*AlF₂I → *AlF₂ + *I on the Al/Ni-terminated NiAl(110) facet; harmonic transition-state theory on optB88-vdW//rev-vdW-DF2 (remark: the same calculation in rev-vdW-DF2 missed its lab check on barriers; a bond is so stretched that an adsorbate may be little more than its pieces); log10(k1/s⁻¹), forward step, T = 200 °C: 11.2; log10(k1/s⁻¹), forward step, T = 300 °C: 11.4; log10(k1/s⁻¹), forward step, T = 400 °C: 11.6
the reaction Ta(NH3)Br* → TaBr* + NH3* on N-terminated ε-TaN(10-11); harmonic transition-state theory on RPBE//rev-vdW-DF2 (remark: the barrier may be too low, as DFT didn't follow the whole path; the saddle is mainly another motion than the bond's breaking); log10(k1/s⁻¹), forward step, T = 200 °C: 8.2; log10(k1/s⁻¹), forward step, T = 300 °C: 9.0; log10(k1/s⁻¹), forward step, T = 400 °C: 9.5; log10 of the reverse rate constant in s⁻¹ at 300 °C, per site at unit coverages: 5.6
reaction Al(CH3CH(CH2)CH3)3F* + TiF3* → Al(CH3CH(CH2)CH3)2F* + Ti(CH3CH(CH2)CH3)F3* on Al-terminated γ-TiAl(110); harmonic transition-state theory on RPBE//rev-vdW-DF2 (remark: may include the slab's own magnetism); lg(kf/s⁻¹) at 200 °C, site-normalised, unit coverages: 6.2; lg(kf/s⁻¹) at 300 °C, site-normalised, unit coverages: 7.2; lg(kf/s⁻¹) at 400 °C, site-normalised, unit coverages: 8.0
the reaction SiF3N(CH3)2* → N(CH3)2* + SiF3* on Si-terminated IrSi(011) (axes b < a < c); harmonic transition-state theory on optB88-vdW//rev-vdW-DF2 (remark: the same calculation in rev-vdW-DF2 missed its lab check on barriers); log10(k1/s⁻¹), forward step, T = 200 °C: 9.3; log10(k1/s⁻¹), forward step, T = 300 °C: 9.8; log10(k1/s⁻¹), forward step, T = 400 °C: 10.1; log10 of the reverse rate constant in s⁻¹ at 300 °C, per site at unit coverages: 1.2; log₁₀ of the surface reaction probability per collision from the gas phase at 300 °C: -0.4